Mg3Ni9GeC2 in P-3m1, no. 164 by r²SCAN → plasma frequency 2.74 eV, rms Fermi velocity 3.80 ×10⁵ m/s, resistivity times mean free path 26.8 ×10⁻¹⁶ Ω m², lowest plasma frequency 2.60 eV, highest plasma frequency 2.80 eV, resistivity times mean free path along best axis 25.1 ×10⁻¹⁶ Ω m²
Pd2SnSe3 in P-3m1, no. 164 by r²SCAN → plasma frequency 3.36 eV, rms Fermi velocity 3.41 ×10⁵ m/s, resistivity times mean free path 17.4 ×10⁻¹⁶ Ω m², lowest plasma frequency 3.00 eV, highest plasma frequency 3.53 eV, resistivity times mean free path along best axis 16.0 ×10⁻¹⁶ Ω m²
Zr4AlC2 in Cmcm by r²SCAN → plasma frequency 3.37 eV, rms Fermi velocity 4.06 ×10⁵ m/s, resistivity times mean free path 18.2 ×10⁻¹⁶ Ω m², lowest plasma frequency 2.60 eV, highest plasma frequency 4.39 eV, resistivity times mean free path along best axis 11.3 ×10⁻¹⁶ Ω m²
Sc13Zr3 in Amm2, no. 38 by r²SCAN → plasma frequency 1.81 eV, rms Fermi velocity 1.98 ×10⁵ m/s, resistivity times mean free path 32.4 ×10⁻¹⁶ Ω m², lowest plasma frequency 1.56 eV, highest plasma frequency 2.07 eV, resistivity times mean free path along best axis 25.0 ×10⁻¹⁶ Ω m²
Co2VAl in Fm-3m, no. 225 by r²SCAN → plasma frequency 2.73 eV, rms Fermi velocity 3.46 ×10⁵ m/s, resistivity times mean free path 23.2 ×10⁻¹⁶ Ω m², spin polarisation of current 100 %
BaAu2SnGe in P4/nmm, no. 129 by r²SCAN → plasma frequency 4.42 eV, rms Fermi velocity 6.46 ×10⁵ m/s, resistivity times mean free path 17.5 ×10⁻¹⁶ Ω m², lowest plasma frequency 2.69 eV, highest plasma frequency 5.07 eV, resistivity times mean free path along best axis 13.2 ×10⁻¹⁶ Ω m²
Sr2YPt9 in R-3m by r²SCAN → plasma frequency 3.39 eV, rms Fermi velocity 3.80 ×10⁵ m/s, resistivity times mean free path 17.5 ×10⁻¹⁶ Ω m², lowest plasma frequency 2.66 eV, highest plasma frequency 3.70 eV, resistivity times mean free path along best axis 14.6 ×10⁻¹⁶ Ω m²
Y5As4Te in C2/m, no. 12 by r²SCAN+rVV10 → plasma frequency 3.30 eV, rms Fermi velocity 7.39 ×10⁵ m/s, resistivity times mean free path 34.1 ×10⁻¹⁶ Ω m², lowest plasma frequency 3.03 eV, highest plasma frequency 3.56 eV, resistivity times mean free path along best axis 29.9 ×10⁻¹⁶ Ω m²
Ta4Ru5Al in P4/mmm, no. 123 by r²SCAN → plasma frequency 4.08 eV, rms Fermi velocity 4.01 ×10⁵ m/s, resistivity times mean free path 14.0 ×10⁻¹⁶ Ω m², lowest plasma frequency 1.84 eV, highest plasma frequency 4.83 eV, resistivity times mean free path along best axis 10.4 ×10⁻¹⁶ Ω m²
CaPd6Bi in P4/mmm, no. 123 by r²SCAN → plasma frequency 3.76 eV, rms Fermi velocity 6.12 ×10⁵ m/s, resistivity times mean free path 22.9 ×10⁻¹⁶ Ω m², lowest plasma frequency 3.69 eV, highest plasma frequency 3.88 eV, resistivity times mean free path along best axis 22.7 ×10⁻¹⁶ Ω m²
ordered Zn3In0.25Ga1.75 in R-3m, no. 166 by r²SCAN → plasma frequency 5.95 eV, rms Fermi velocity 8.88 ×10⁵ m/s, resistivity times mean free path 13.2 ×10⁻¹⁶ Ω m², lowest plasma frequency 5.63 eV, highest plasma frequency 6.10 eV, resistivity times mean free path along best axis 12.6 ×10⁻¹⁶ Ω m²
Mn3GeC in Cmcm, no. 63 by r²SCAN → plasma frequency 2.44 eV, rms Fermi velocity 2.72 ×10⁵ m/s, resistivity times mean free path 24.4 ×10⁻¹⁶ Ω m², lowest plasma frequency 1.51 eV, highest plasma frequency 2.91 eV, resistivity times mean free path along best axis 18.5 ×10⁻¹⁶ Ω m²